Q: What does DFT-r2SCAN give for Bi substituting for Pb in alpha-PbO2 (Pbcn) (1 in 8)?
A: The unit-cell parameter a is 5.053 angstrom, the b is 5.984 angstrom, the c is 5.510 angstrom, the mean distance between the dopant and its 6 nearest neighbours is 2.144 angstrom and the change in cell volume per atom is 1.253 %.

Q: What does DFT-PBEsol give for the (010) surface of Co2Pt4CuAl (Cm) (6.8 Å film)?
A: The workfunction is 4.85 eV.

Task: estimate the PET-OMat-S+D3(BJ) (machine-learned potential) result for a sheet of HfSSe (Cm) (2 layers).
Answer: energy of cleavage 0.42 J/m2

Task: estimate the DFT-r2SCAN result for LiRuO3(001) (P2_1/m, no. 11) (21.3 Å thick layer).
Answer: workfunction 6.01 eV

Q: What does DFT-HSE06 give for neutral Vac_Ni in Ir3NiB3 (R-3, no. 148) (28-atom simulation cell)?
A: The average DOS within approximately ±0.4 eV of the Fermi level is 0.285 states/eV per atom.

Task: estimate the DFT-r2SCAN result for Fe10Si(100) (C2/m, no. 12) (5.0 Å thick layer).
Answer: net magnetization 2.65 Bohr magnetons per atom

Task: estimate the DFT-HSE06 result for Cd substituting for In (site 1 of 2) in In2GaAlAs4 (P3m1) (1 in 8).
Answer: substitutional energy 0.96 eV

Q: What does DFT-r2SCAN give for neutral Si_B in LaMn2BSi2 (P4/mmm, no. 123) (supercell size: 24 atoms, reference: pure elements) (remark: doubtful: the cells may be in different spin or electronic states, so their differences needn't come from the stated change)?
A: The formation energy E_f is 1.82 eV.

Task: estimate the BLYP result for Ga_Al (site 2 of 2) in Ag3CuAl2 (P3m1, no. 156) (on 1 of 8 sublattice sites).
Answer: average DOS within approximately ±0.4 eV of the Fermi level 0.289 states/eV per atom

Q: What does PBEsol+D3 give for Li8O2Br3Cl (Amm2)?
A: The direction-averaged hole mass mh (harmonic mean) is 1.528 m0 and the energy of mixing ΔE_mix (reference states: Li4OBr2 and Li4OCl2, both in space group I4/mmm) is 3.912 meV atom⁻¹.

Task: estimate the DFT-r2SCAN result for P_S in LiAuS2 (C2/m, no. 12) (12.5% P doping).
Answer: net μ_spin per cell 1 μ_B and largest single-site spin moment (m_max) 0.344 μ_B

Task: estimate the r²SCAN+SOC result for neutral Vac_Zn in SrZn2InGa (I4mm, no. 107) (supercell size: 25 atoms, reference: pure elements) (remark: doubtful: it includes the strain energy of another functional's geometry).
Answer: formation energy E_f 0.95 eV

Q: What does r²SCAN+rVV10 give for SrNiSi2 (R3m, no. 160)?
A: The formation energy is -0.52 eV per atom.

Task: estimate the DFT-PBEsol result for BaSr2ReO6 (I4/m, no. 87).
Answer: average DOS within approximately ±0.4 eV of the Fermi level 0.410 states/eV per atom, spin polarisation in the vicinity of the Fermi level 32.54 % and largest single-site spin moment (m_max) 0.354 μ_B

Q: What does r²SCAN+rVV10 give for neutral Al_S (site 3 of 3) in Al2S3 (C2/m, no. 12) (60-atom simulation cell)?
A: The theoretical max. energy gap near EF is 0.576 eV and the theoretical HOMO-LUMO gap is 0.576 eV.
In experiments on undoped Al2S3 (α, P61), the band gap is 4.1 eV (300 K).

Q: What does DFT-HSE06 give for the (100) surface of Ti4MoIr3 (I4/mmm) (8.8 Å film)?
A: The theoretical band gap is 0.00 eV.